Simulation summary

Zr4RhGe in I422, (100) surface, 9.8 Å film
functional: r²SCAN+SOC
vacuum work function: 3.18 eV